Calculations on CdZn5S4Se2 [#156] with HSE06 hybrid DFT yield a theoretical energy band gap of 2.52 eV.

With HSE06 hybrid DFT, we obtain for KAsF4 [#5] a theoretical energy band gap of 6.24 eV.

Calculations on YVO4 [#141] ([001], [100] shear strain component = +3%) with HISS+SOC yield a theoretical energy band gap of 5.38 eV. Measurements on unstrained YVO4 (I41/amd) find a band gap of 3.7 eV (phosphor host, Eu activated).

With HSE06 hybrid DFT, we obtain for TiNbB4 [#51] (superlattice, 2/2 stacking) a theoretical energy band gap of 0.00 eV.

Calculations on GaAl5N6 [P3m1] with M06-2X yield a theoretical energy band gap of 7.03 eV.

With HSE06 hybrid DFT, we obtain for Nd3SrN [#221] a theoretical energy band gap of 0.00 eV.

With DFT-LDA, we obtain for InGa2P3 [I-4m2] a theoretical energy band gap of 1.13 eV.

With HSE06+D3(BJ), we obtain for ZrOHI [#166] (using the ThOHI cell parameters) a theoretical energy band gap of 3.41 eV.